First-principles data

Mg4YLa (F-43m) was studied in DFT (r2SCAN), where its magnetization M equals 0.00 Bohr magnetons per atom.
Within DFT (r2SCAN), Ti10O13 (C2/m) is found to have a magnetization M of 0.00 Bohr magnetons per atom.
Zn2TeS (I-42d) was studied in hybrid DFT (HSE06), where its magnetization M equals 0.00 Bohr magnetons per atom.
Within DFT (r2SCAN), FeNb2B2 (P4/mbm) is found to have a magnetization M of 0.00 Bohr magnetons per atom.
Within DFT (r2SCAN), SnHf3N (Cmcm) is found to have a magnetization M of 0.00 Bohr magnetons per atom.
Hg3Tl2Se4 (C2/c) was studied in r2SCAN+rVV10, where its magnetization M equals 0.00 Bohr magnetons per atom.
Within r2SCAN+rVV10, Ba2AsI (R-3m) is found to have a magnetization M of 0.00 Bohr magnetons per atom.
Within DFT (r2SCAN), AgTmTe2 (P3m1) (remark: 4f moments left out) is found to have a magnetization M of 0.00 Bohr magnetons per atom.
Within DFT (r2SCAN), orthorhombic copper(II) sulfide (Cmcm) is found to have a magnetization M of 0.00 Bohr magnetons per atom.
Y5Ga2Sb2 (Cmce) was studied in r2SCAN+rVV10, where its magnetization M equals 0.11 Bohr magnetons per atom.
InCuGeSe4 (I-4) was studied in DFT (r2SCAN), where its magnetization M equals 0.00 Bohr magnetons per atom.
perovskite GaLuO3 (Pnma) was studied in DFT (r2SCAN), where its magnetization M equals 0.00 Bohr magnetons per atom.
Within DFT (r2SCAN), Ga5InCo6 (P-3m1) is found to have a magnetization M of 0.00 Bohr magnetons per atom.
CuNbSi (P4/nmm) was studied in DFT (r2SCAN), where its magnetization M equals 0.00 Bohr magnetons per atom.
Within DFT (r2SCAN), HgAg4Ge2S7 (Cc) is found to have a magnetization M of 0.00 Bohr magnetons per atom.
Within r2SCAN+D4, Ge3As2Te6 (R-3m) is found to have a magnetization M of 0.00 Bohr magnetons per atom.
Sr2TeBr2 (P-3m1) was studied in r2SCAN+rVV10, where its magnetization M equals 0.00 Bohr magnetons per atom.
Within r2SCAN+rVV10, cesium metatitanate (Cmcm) is found to have a magnetization M of 0.00 Bohr magnetons per atom.
Al2CuSc2 (C2/m) was studied in DFT (r2SCAN), where its magnetization M equals 0.00 Bohr magnetons per atom.
Within DFT (r2SCAN), Al8Fe4Ce (I4/mmm) is found to have a magnetization M of 0.02 Bohr magnetons per atom.
Within DFT (r2SCAN), AlAg8 (I4/mmm) is found to have a magnetization M of 0.00 Bohr magnetons per atom.
Within DFT (r2SCAN), Sn2InPd2 (P4/mbm) is found to have a magnetization M of 0.00 Bohr magnetons per atom.
Within DFT (r2SCAN), gallium(III) telluride (Cc) is found to have a magnetization M of 0.00 Bohr magnetons per atom.
Within r2SCANh, barium tritelluride (P-421m) is found to have a magnetization M of 0.00 Bohr magnetons per atom.
Within DFT (PBEsol), AlZnSbTe (R3m) is found to have a magnetization M of 0.00 Bohr magnetons per atom.
Co2GeSi (P21) was studied in DFT (r2SCAN), where its magnetization M equals 0.00 Bohr magnetons per atom.
Within DFT (r2SCAN), CdIn2GeN4 (Pmn21) is found to have a magnetization M of 0.00 Bohr magnetons per atom.
In2Sr3N4 (Pnna) was studied in hybrid DFT (HSE06), where its magnetization M equals 0.00 Bohr magnetons per atom.
Within r2SCAN+U, Mo6ZrFe2Cs2O24 (P-1) is found to have a magnetization M of 0.00 Bohr magnetons per atom.
Within hybrid DFT (HSE06), MoZnO2 (R-3m) is found to have a magnetization M of 0.00 Bohr magnetons per atom.
Within DFT (r2SCAN), Ni4CsSb2 (R-3m) is found to have a magnetization M of 0.00 Bohr magnetons per atom.
defect chalcopyrite zinc indium selenide was studied in r2SCAN+rVV10, where its magnetization M equals 0.00 Bohr magnetons per atom.